Calculated properties

r2SCAN predicts that AgAuNi (P4/nmm) has a resistivity times mean free path along worst axis of 10.1 ×10⁻¹⁶ Ω m² and a spin polarisation of current of 42 %.